We ran rev-vdW-DF2//r2SCAN+rVV10 on the reaction Mo(C6H6)2 → C12H11Mo* + H* (by C-H scission, on the surface's metal atoms) on bare TiN(100) (1.16 nm² cell) (remark: r2SCAN+rVV10 missed its lab check on barriers; a structure isn't fully relaxed) and found that its transition-state energy relative to the separated reactants is 0.48 eV.

When the gas-phase reaction PdMe2(PMe3)2 → PdMe(PMe3)2 + Me is calculated with ωB97M(2)//PBE0-D3(BJ) (remark: not checked against measurements), the bond dissociation enthalpy at 298 K is 242.8 kJ mol⁻¹.

When the 4H polytype of SiC (P6₃mc) with nitrogen substituted for 2.78% of its carbon atoms (1.3×10²¹ dopants per cm³) (ordered neutral h-site dopants, 4 Si neighbors, undoped-host lattice (r2SCAN), site sym. 3m, w/o SOC) is calculated with TASK on r2SCAN geometries (remark: not checked against measurements; another form is close in energy, and other methods may prefer it), the rms electron–impurity matrix element times supercell volume at momentum transfer 0.79 Å⁻¹, 0.40 eV from the band edge is 20 eV Å³.

We ran ωB97X-D3(BJ) on the gas-phase reaction HN(CH3)2 + Si(O)(OSiH3)2 → Si(OH)(OSiH3)2(N(CH3)2) (second reactant: a molecular model of a silanone, which is an Si=O; surface modeled: silica) and found that its length of the reacting H–N bond in the first reactant is 1.01 Å and its Mayer bond order of the first reactant's reacting hydrogen–nitrogen bond is 0.98.

When PFO(a) → PF(a) + O(a) on the Rh(211) facet is calculated with rev-vdW-DF2 (remark: this method missed its lab check; the barrier may be too low, as DFT didn't follow the whole path), the activation barrier relative to the adsorbed reactant is 0.77 eV.

We ran r2SCAN+rVV10 on single Co atom on freestanding graphene with a H-terminated four-atom hole (one C and its three neighbours), one H on each of 6 rim atoms (relaxed adsorbed position, 74 atoms per periodic cell of the sheet) and found that its E_vac − EF on the atom's side is 3.99 eV.

When B2 MgAg in Pm-3m is calculated with r2SCAN meta-GGA (remark: not checked against measurements), the PDOS_Mg-s(EF)/ΣPDOS(EF) is 19 %, the PDOS_Mg-p(EF)/ΣPDOS(EF) is 26 %, the PDOS_Ag-s(EF)/ΣPDOS(EF) is 18 %, the PDOS_Ag-p(EF)/ΣPDOS(EF) is 31 % and the percentage Ag d character of the projected density of states at the Fermi level is 6 %.

We ran HSE06-D3(BJ)//r2SCAN+rVV10 on the reaction C (second layer) + Si (top layer) → C (top layer) + Si (second layer) (direct exchange between the top two layers; the two bonded atoms swap places directly, with no adatom or vacancy to help) on clean strained-Si (001) surface (2×1, +1.5% in-plane strain) (surface supercell of 2.44 nm²) (remark: not checked against measurements; its electronic state is in doubt) and found that its activation energy referenced to an intermediate is 1.58 eV, its reverse barrier is 2.14 eV and its ΔE‡_overall, largest rise from any state to a subsequent one is 1.68 eV.

When the splitting of adsorbed SiClI3 into adsorbed SiClI2 and one iodine adatom on the silicon-terminated (210) face of TiSi (axis lengths b < c < a) is calculated with harmonic transition-state theory on RPBE//rev-vdW-DF2 (remark: it probably has a faster way to split), the log10 of the reverse rate coefficient in s⁻¹ per surface site at 300 °C, for unit coverages of the reacting species is 3.9 and the reactive sticking coefficient at 300 °C (log10) is -0.6.

We ran transition-state theory on r2SCAN+rVV10 on the reaction Mo(MeCp)(CO)2(NO) → Mo(MeCp)(CO)(NO)* + CO (Mo(MeCp)(CO)2(NO) = dicarbonyl(methylcyclopentadienyl)(nitrosyl)molybdenum) at a full inhibitor layer of acetic acid (bound by AcOH + NH2* → C2H3O2* + NH3; 4.3 per nm²) on amorphous Si3N4 film surface with NH2 and NH site densities of 4.3 and 4.3 nm⁻², respectively (1.16 nm² supercell, gas pressure 10 Pa) (remark: not checked against measurements; an unconfirmed saddle; its edge-sharing tetrahedra may be unusually reactive; one patch of a glass that a learned potential made; the slab has a lower form; with estimated vibrations) and found that its log10 of the frequency factor for reaction of the adsorbed molecule in s⁻¹ at 250 °C is 12.4 and its log k (base 10, k in s⁻¹) for the surface reaction from the adsorbed state at 250 °C is -12.6.

When the product complex of the gas-phase silylation CoCp(CO)2 + SiH4 → Co(SiH3)(CO)2 + CpH (singlet) is calculated with PW6B95-D3(BJ)//ωB97X-D3(BJ) (remark: not checked against measurements), the enthalpy change from the free reactants at 298 K is 24.4 kJ mol⁻¹.

We ran HSE06 ΔSCF on r2SCAN+rVV10 geometries on a C atom (in CH3O2; bonded to 2 H and 2 O) of reacted HCOOH (turned into CH3O2 (with H from the slab, on Si)) on H-terminated Si0.5Ge0.5(100)-(2×1) (one H per dimer atom) (at a coverage of 0.82/nm²) (remark: not checked against measurements; one random arrangement of the alloy; other products may be lower) and found that its C 1s CLS (ref. C bonded to H and 2 O in HCOOH gas) is -3.37 eV.

When an isolated slab with 6 metal-atom layers built from bulk antipolar Pbca HfO2 in the (010) orientation (5 adsorbed H2O per face per 50 Å² surface unit cell, indices based on a 10.0 × 5.2 × 5.0 Å unit cell) is calculated with one-shot HSE06 on r2SCAN+rVV10 orbitals and geometries (remark: not checked against measurements; some molecules are loosely bound and turn easily; sensitive to the arrangement of H), the change in ionization potential relative to the bare film (from the bulk VBM, averaged over both surfaces) is -3.34 eV.

We ran RPBE//rev-vdW-DF2 on CH3CNCH3(a) → CH3NCCH2(a) + H(a) on the Ru(10-11) facet and found that its activation barrier relative to the adsorbed reactant is 0.53 eV.

We ran ωB97X-D3(BJ) on gaseous Zr(vinyl)4⁻ (doublet, anion of: tetravinylzirconium) and found that its Hirshfeld atomic charge of Zr is 0.58 e, its Hirshfeld charge on each vinyl ligand is -0.40 e, its Hirshfeld spin on Zr is 0.58 and its Hirshfeld spin population on each vinyl ligand is 0.10.

We ran r2SCAN+rVV10 on Ge_S in free-standing monolayer 2H-WS2 (remark: such values missed their lab check) and found that its ε(+/0) − Ev is -0.09 eV, its Ec − ε(+/0) is 2.07 eV, its position of the +1/0 defect transition level relative to E_vac is -6.05 eV, its ε(0/−) − Ev is 1.12 eV, its Ec − ε(0/−) is 0.86 eV and its position of the 0/-1 defect transition level relative to E_vac is -4.84 eV.

When a Zr_Ga center in monoclinic gallium(III) oxide (1×10²⁰ defects per cm³ on octahedral gallium sites, each of charge +1, ignoring scattering by free electrons and holes, mean over crystal directions) is calculated with r2SCAN + T-matrix and Boltzmann transport (remark: this method missed its lab check on dopants that give free carriers; the defect's scattering is probably a little low), the phonon thermal conductivity at room temperature with mean free paths limited to 20 nm by boundary scattering is 5.56 W/mK, the phonon thermal conductivity at room temperature with mean free paths limited to 100 nm by boundary scattering is 8.78 W/mK and the phonon thermal conductivity at room temperature with mean free paths limited to 1000 nm by boundary scattering is 13.1 W/mK.

We ran PBEsol + Boltzmann transport with a constant mean free path on Lu2Ni12P7 in P-6 (r2SCAN structure) (remark: not checked against measurements) and found that its orbital MR (B ⊥ I, Bλ = 100 T nm, three-axis average) is 2.5 %, its orbital MR (B ⊥ I, Bλ = 1000 T nm, three-axis average) is 79 %, its three-axis-averaged longitudinal orbital magnetoresistance at Bλ = 100 T·nm is 1.2 % and its three-axis-averaged longitudinal orbital magnetoresistance at Bλ = 1000 T·nm is 25 %.

When the etch step *OH + *OH → *O + H2O(g) (H2O forming from OH and a neighbouring OH; once the site has reacted with 2 HBr) on bare SrO-terminated tetragonal SrTiO3(001) (cell area 1.21 nm²) is calculated with r2SCAN+rVV10 (remark: not checked against measurements; the initial surface may have a lower form; the product is barely a minimum), the energy change of the surface reaction up to the adsorbed products, without desorption is 0.39 eV.

We ran transition-state theory on optB88-vdW//r2SCAN+rVV10 (no better than guessing on published processes) on the initial uptake of HfCl4 with no inhibitor on surface pair a-Si3N4 (NH2 at 4.3 nm⁻², NH at 4.3 nm⁻²) versus a-SiO2 (OH at 4.1 nm⁻²) (p_precursor = 10 Pa) (remark: r2SCAN+rVV10 missed its lab check on sticking probabilities; first steps on ideal surfaces, not a film's selectivity; one patch of a glass that a learned potential made; the slab has a lower form; this approach missed its lab check on selectivity; uptake on Si3N4 may be too high) and found that its log10 of the uptake rate ratio of Si3N4 to SiO2 at 150 °C is 0.0, its log10 of the uptake rate ratio of Si3N4 to SiO2 at 250 °C is 0.0 and its log10 of the uptake rate ratio of Si3N4 to SiO2 at 350 °C is 0.1.

We ran ωB97M-V//ωB97X-D3(BJ) on the gas-phase dissociation Ga(OAc)3⁺ (rearranged) → Ga(OAc)2 + OAc⁺ (rearranged) (remark: not checked against measurements) and found that its ΔE of dissociation at 0 K is 2.73 eV.

When a Zn atom (neighbours O at 1.88, 2.02 and 2.22 Å; H at 1.60 Å; nearest metal Zn at 2.92 Å; 1.6 Å from the defect) at interstitial H (charge -1; as H on metal; nearest metals Zn at 1.6 Å, Zn at 2.6 Å, Ga at 2.7 Å, Zn at 3.1 Å and In at 3.1 Å) in underdense amorphous InGaZnO4 of density 5.24 g/cm³ is calculated with HSE06 on r2SCAN geometries (remark: such values missed their lab check; a learned potential made the glass; usually not the lowest form at this charge), the zinc-67 quadrupolar coupling C_Q is 32.5 MHz and the electric field gradient asymmetry parameter is 0.68.

We ran r2SCAN meta-GGA on an O atom (bonded to 4 In; 3.28 Å from the defect) at an O vacancy holding one H (charge -1; as H on metal; the missing O was bonded to 3 In; nearest metals In at 1.4 Å, In at 1.9 Å, In at 2.3 Å, In at 3.1 Å and In at 3.8 Å) in In2O3 in the amorphous phase (remark: not checked against measurements; a learned potential made the glass; metals trap two of the electrons, and in HSE06 such forms are almost never as stable as charge +1; without the cell's charged background, about 0.2 eV higher per unit of positive charge; with the core hole its sign may differ) and found that its O 1s BE shift (initial state only) vs. mean O BE of the defect-free film is -0.40 eV and its O 1s binding energy shift without final-state effects, relative to the same atom in the absence of the defect is -0.04 eV.

We ran rev-vdW-DF2 on the reaction CH2C(CH2)NH* → CH2C(CH2)N* + H* on Cu(111) (remark: not checked against measurements) and found that its ΔEr (each adsorbed species calculated separately) is 0.67 eV.

When gaseous Mo(CO)2(NH3) (name: amminedicarbonylmolybdenum) is calculated with r2SCAN-D4//ωB97X-D3(BJ) (remark: not checked against measurements), the anion vertical detachment energy is 0.82 eV.

When [WO2(C2H4NO2)(OH)2]- (solvent: water) (distorted octahedral, singlet, ligand bound by 1 amine N and 1 carboxyl O; ligand, in any protonation state: glycinate) is calculated with B3LYP-D4/C-PCM with no outer waters, the internuclear distance between the most positively charged H and the O bonded to it is 0.969 Å, the zero-point energy is 269.5 kJ mol⁻¹ and the number of atoms coordinated to W is 6.

When (La, Na) co-doped Ruddlesden-Popper Sr2TiO4 (1 La and 1 Na on Sr sites per 4 formula units) (lowest arrangement found, stress-free, space group Cm, the ideal Ruddlesden-Popper cell's axes a ≤ b) is calculated with PBEsol on r2SCAN+rVV10 geometries (remark: not checked against measurements), the average BEC of Sr along a is 2.37 e, the average Z*bb(Sr) is 2.37 e, the ⟨Z*cc⟩ of Sr is 2.73 e, the average BEC of Ti along a is 6.86 e, the average Z*bb(Ti) is 6.85 e and the ⟨Z*cc⟩ of Ti is 4.91 e.

When a Cl atom (bonded to Mo, and to 2 W of the surface) of intact adsorbed MoO2Cl2 on bare W(110) slab (at a coverage of 0.88/nm²) is calculated with r2SCAN+rVV10 (remark: partly dissociated, with a bond stretched by over 18%; at best metastable, as a reacted form is lower), the interatomic distance between bonded Cl and Mo atoms is 2.63 Å, the closest Cl–W contact distance to the surface is 2.54 Å, the longest adsorbate–surface Cl–W bond is 2.73 Å and the height relative to the topmost heavy atom of the surface before adsorption is 2.3 Å.

When the gas-phase ion-pair formation e⁻ + Ta(NtBu)(NH2)3 → Ta(NH2)3⁺ + NtBu⁻ + e⁻ is calculated with ωB97M-V//ωB97X-D3(BJ) (remark: not checked against measurements), the minimum energy thermochemically required for the reaction at 0 K is 11.41 eV.

We ran DD-r2SCAN on the (H_i–C_O) defect complex in α-quartz silicon dioxide in P3221, #154 (most stable configuration of each charge state) (remark: not checked against measurements) and found that its minimum principal component of the elastic dipole tensor, charge state +1, Fermi level at the valence band maximum (positive for expansion) is -1.5 eV, its elastic dipole P_mid (intermediate eigenvalue, positive for outward expansion of the crystal), charge +1, EF = VBM is 0.5 eV and its most positive principal value of the elastic dipole tensor for charge state +1, Fermi level pinned at the VBM (positive for an expansive defect) is 3.6 eV.

We ran rev-vdW-DF2 on atomic Cl adsorbed on Si-terminated tetragonal MoSi2(112) precovered with 7.3 Si per nm² (1.24 nm² cell) (remark: the surface itself rearranges; the layer rearranges into a lower form than its reference; the search may have missed a lower arrangement of the layer) and found that its net Bader charge of the adsorbate is -0.74 e, its work function shift upon adsorption is 0.12 eV and its highest harmonic wavenumber of the adsorbate is 308 cm-1.

When the gas-phase ligand exchange SiH3N(CH3)2 + AlH(CH3)2 → SiH4 + Al(N(CH3)2)(CH3)2 is calculated with transition-state theory with Eckart tunneling on r2SCAN-D4//ωB97X-D3(BJ) (remark: not checked against measurements; overstated, as the saddle lies below the reactants), the log₁₀ of the rate coefficient in cm³ molecule⁻¹ s⁻¹ at 100 °C in the high-pressure limit is -9.5, the log₁₀ of the rate coefficient in cm³ molecule⁻¹ s⁻¹ at 200 °C in the high-pressure limit is -10.5, the log₁₀ of the rate coefficient in cm³ molecule⁻¹ s⁻¹ at 300 °C in the high-pressure limit is -11.4 and the log₁₀ of the rate coefficient in cm³ molecule⁻¹ s⁻¹ at 400 °C in the high-pressure limit is -12.0.